Simulation summary

| Formula | Symmetry | experiment | Theory | Result |
|---|---|---|---|---|
| Na9Sm6NbO16 | P2/m | - | HSE06 | density 5.33 g cm⁻³; E_compound − E_competing phases 30 meV per atom |
| H2PO2Cl | No. 1 | - | r2SCAN+D4 | density 1.88 g cm⁻³ |
| TmTa2Ru4Ga | No. 123 | - | r²SCAN | density 13.29 g cm⁻³; E_compound − E_competing phases 82 meV per atom; Fermi-level density of states 0.103 per eV per atom |
| cubic CsSnBr3 | Pm-3m | - | r2SCAN+rVV10 | density 4.24 g cm⁻³; E_compound − E_competing phases 6 meV per atom; cohesion energy 3.09 eV/atom |
| K2LiAgF6 | No. 225 | - | r²SCAN | density 3.75 g cm⁻³; E_compound − E_competing phases -11 meV per atom; cohesion energy 3.53 eV/atom |
| NaOH | No. 19 | NaOH (Cmcm): density 2.03 g/cm³, cohesive energy 999.75 kJ/mol, or 3.4539 eV per atom (enthalpy of atomisation at 298 K) | PBE | density 1.87 g cm⁻³; cohesion energy 3.46 eV/atom |
| LiCoRhSb | No. 129 | - | r²SCAN | density 8.85 g cm⁻³; E_compound − E_competing phases 150 meV per atom; cohesion energy 3.89 eV/atom; Fermi-level density of states 0.36 per eV per atom |
| KYbLuF6 | P-6 | - | r²SCAN | density 7.12 g cm⁻³; E_compound − E_competing phases 26 meV per atom; cohesion energy 5.34 eV/atom |
| SrGe(PO4)2 | C2/m | - | r²SCAN | density 3.97 g cm⁻³; E_compound − E_competing phases -23 meV per atom; cohesion energy 5.48 eV/atom |
| Ac3SbSe3 | No. 5 | - | r2SCAN+rVV10 | density 7.97 g cm⁻³; E_compound − E_competing phases -3 meV per atom; cohesion energy 5.34 eV/atom |
| HgAsO3 | No. 162 | - | r2SCAN+rVV10 | density 6.91 g cm⁻³; E_compound − E_competing phases -8 meV per atom; cohesion energy 3.56 eV/atom |
| KTe3 | Cmcm | - | optB86b-vdW | density 4.81 g cm⁻³; E_compound − E_competing phases 77 meV per atom; Fermi-level density of states 0.45 per eV per atom |
| NaBiF6 | R-3 | - | r2SCAN+rVV10 | density 4.88 g cm⁻³; E_compound − E_competing phases -69 meV per atom; cohesion energy 3.49 eV/atom |
| Li5Mn3O8 | No. 1 | - | r2SCAN+U | density 4.05 g cm⁻³; E_compound − E_competing phases 27 meV per atom |
| Cd2Mn3O8 | No. 12 | - | r²SCAN | density 5.90 g cm⁻³; E_compound − E_competing phases -40 meV per atom; cohesion energy 4.51 eV/atom |
| Li7Si2 | No. 164 | Li7Si2 (Pbam): density 1.292 g/cm³ | PBE | density 1.32 g cm⁻³; cohesion energy 2.50 eV/atom; Fermi-level density of states 0.24 per eV per atom |